Calculated properties

At the HISS level, an As vacancy near the interface of pseudomorphic In0.5Ga0.5As on InP(001) (6.6 Å into the In0.5Ga0.5As from interface 1, at a site bonded to 2 Ga + 2 In) (remark: one site in one model; the same calculation in HSE06 missed its lab check) shows a U_eff = E(q+1) + E(q−1) − 2E(q) at q = +2 of -0.57 eV and a U_eff = E(q+1) + E(q−1) − 2E(q) at q = +1 of 1.36 eV.

According to DFT-HSE06, the Mg(Al)-Si(Al) complex in theta-Al2O3 [#12] (charge -1, spin 1/2, on the Al site with 4 O at a mean 1.77 Å and the Al site with 6 O at a mean 1.93 Å, about C1 symmetry, nucleus: Si with 4 O at 1.68 to 1.77 Å, part of the defect and with the most spin) (remark: this charge is never the stable one; the isotropic part lacks core polarization) has an isotropic HFCC of ²⁹Si of -666 MHz and an anisotropic ²⁹Si hyperfine constant b (A∥ = a + 2b) of -36.5 MHz.

At the ωB97M-V//r2SCAN+rVV10 level, the reaction H(g) + CH3* → CH4(g) (abstraction by a radical) at a surface Si atom on 4H-polytype SiC(11-20) otherwise covered by H (neighbouring C capped by H, 1.07 nm² simulation cell) (remark: r2SCAN+rVV10 missed its lab check on barriers) shows an ETS − E(separated reactants) of 1.12 eV and an Eb,rev referenced to the adsorbed products of 2.09 eV.

At the DD-PBE0 on HSE06 geometries level, the B(N)-O(N) complex in h-BN (at the measured lattice, charge 0, spin 1/2, about C1 symmetry, nucleus: B with 2 N at 1.45 Å and 1 B at 1.58 Å, 1.58 Å from the atom with the most spin) shows a ¹¹B isotropic HFCC of -15.1 MHz, an A_dip(¹¹B) (A∥ = A_iso + 2A_dip) of 4.05 MHz, an e²qQ/h for ¹¹B of 4.48 MHz and a Voronoi atomic spin population ρ of 0.073 electrons.